Simulation summary

r2SCAN+rVV10 on r2SCAN geometries predicts that cleavage through a sheet of Cu on Ru sites in the (0001) plane of Ru (P63/mmc) (3.95 Cu per nm² or 1 per 4 primitive cells of the plane, neutral cell, cut between atomic planes 2.13 Å apart) (remark: not checked against measurements) has a relaxed work of separation (both faces together) of 5.89 J/m².
r2SCAN on r2SCAN+rVV10 geometries predicts that a Si atom (bonded to 3 Cl and Si) of intact adsorbed Si2Cl6 on non-crystalline InGaZnO4 carrying 6.9 OH per nm² of surface (surface coverage 0.86 nm⁻²) (remark: one small patch, and a learned potential made the glass; the surface is metastable, as it has a lower form; at best metastable, as a reacted form is lower; a bond of the surface opens) has a Bader charge of Si (ground state) of 1.74 e, a Bader charge of Si (with the core hole, counting its charge) of 1.30 e and an adsorbate's gain of Bader electrons with the core hole (which overstates the charge transfer) of 0.19.